Calculated properties

| compound | symmetry | system | functional | remark | result | measured |
|---|---|---|---|---|---|---|
| Ag2ZnF5 | Cc, No. 9 | In_Zn, 1 in 4 | GAM | doubtful: it includes the strain energy of another functional's geometry | substitution energy E_sub -2.42 eV | - |
| Ti4Ni3 | R-3, No. 148 | Mn_Ti (site 1 of 3), 1 in 16 | r2SCAN meta-GGA | - | substitution energy E_sub -0.94 eV | - |
| Y3GaS6 | Cmc2_1, No. 36 | - | HSE06 hybrid DFT | - | unit-cell edge length a 10.67 Å; unit cell dimension b 13.28 Å; c-axis lattice parameter 6.445 Å | - |
| Y2AuZn5 | P21/m | neutral Zn vacancy (5-fold site), 32-atom cell, from the pure elements | r2SCAN meta-GGA | - | defect formation energy 1.24 eV | - |
| MoGe5N8 | Pmma, No. 51 | close pair | DFT-LDA | doubtful: the moment doesn't fit the electron count, so bands are partly filled on this k-mesh | M_tot per cell 1.175 μ_B; largest single-site spin moment (m_max) 0.444 μ_B | - |
| ThSe2Cl2 | C2/m, No. 12 | isolated sheet, 3 layers | r2SCAN+D3(BJ) | - | cleavage energy E_cl 0.24 J m⁻² | - |
| TaMoS3Te | Pm, No. 6 | As_S (site 1 of 6), 1 in 12 | vdW-DF3-opt2 | - | substitution energy E_sub 1.90 eV | - |
| Ta4W | I4/m | (100) surface, 7.3 Å film | rVV10 | doubtful: it includes the strain energy of another functional's geometry | γ_surf 3.15 J m⁻² | - |
| Co2ZrSi2 | I4/mmm, No. 139 | Au_Co, 1 in 10 | DFT (PBEsol) | - | density of states within about 0.4 eV of the Fermi energy 0.602 states/eV per atom | - |
| Pb4SO7 | R3 | - | MS2 | doubtful: the average over energy may be far from the value at the Fermi level itself, and can even change the other way | density of states within about 0.4 eV of the Fermi energy 0.465 states/eV per atom | - |
| rhombohedral Zn2GeO4 | - | Cu_Zn (site 1 of 2), 1 in 12 | optB88-vdW | doubtful | calculated largest spacing between adjacent energy levels near the Fermi level 1.202 eV | undoped Zn2GeO4 (R-3): band gap 4.68 eV |
| Y6CSe5(010) slab | C2/m, No. 12 | 17.8 Å film | r2SCAN meta-GGA | - | mean nearest-neighbour distance 2.655 Å; slab thickness between the outermost nuclei 16.27 Å; smallest interatomic separation 2.407 Å | - |
| MgPb2SSe2(11-20) slab | P3m1, No. 156 | 4.1 Å film | r2SCAN meta-GGA | - | electron affinity χ 2.81 eV | - |
| YCuPb(10-10) slab | P6_3mc, No. 186 | 3.9 Å film | HSE03 | - | workfunction 3.97 eV | - |
| CaLaPdCu | Pm, No. 6 | - | PET-OMat-S (machine-learned potential) | - | VRH shear modulus G 18.19 GPa; E_VRH 48.48 GPa; Hill-averaged Poisson ratio 0.333; polycrystalline longitudinal elastic wave velocity v_l 3.520 km/s; aggregate shear-wave velocity V_S 1.763 km/s; Debye temperature from elastic constants 202.0 K | - |
| Mg5HfAu6 | C2/m | - | SG4 | - | density of states within about 0.4 eV of the Fermi energy 0.368 states/eV per atom | - |
| Pd2Au3AgIn3 | P-62m | neutral Ag-on-In antisite, 27-atom cell | r2SCAN meta-GGA | - | density of states within about 0.4 eV of the Fermi energy 0.327 states/eV per atom | - |
| W2Se3Te | - | S substituting for Se (site 1 of 3) in a sheet, 16.7% S | HSE03 | doubtful | electron affinity χ 5.23 eV | - |
| Mo4Cr5 | I4/mmm | neutral Cr vacancy (14-fold site), 27-atom cell | r2SCAN meta-GGA | - | density of states within about 0.4 eV of the Fermi energy 0.737 states/eV per atom | - |
| Pt2Si | I4/mmm, No. 139 | Pb_Si, 1 in 8 | r2SCAN meta-GGA | - | unit-cell edge length a 3.969 Å; c-axis lattice parameter 6.142 Å; ⟨d⟩ from the doped site to its 8 NNs 2.704 Å; change in average atomic volume 4.443 % | - |
| Mg3HgTe2Se2 | Cmm2 | - | PET-OMat-S (machine-learned potential) | - | volume 31.3 A^3/atom | - |
| 6H-BaFeO3 | P6_3/mmc, No. 194 | Ge_Fe (site 1 of 2), 1 in 6 | HSE06 hybrid DFT | - | density of states within about 0.4 eV of the Fermi energy 0.118 states/eV per atom; spin polarisation in the vicinity of the Fermi level 87.24 %; M_tot per cell 20 μ_B; largest single-site spin moment (m_max) 4.077 μ_B | - |
| Pd3PtZn2 | P4/mmm, No. 123 | - | WC | - | density of states within about 0.4 eV of the Fermi energy 0.641 states/eV per atom | - |
| Zr4NiGa(100) slab | I422, No. 97 | 13.3 Å film | optB88-vdW | - | workfunction 2.83 eV | - |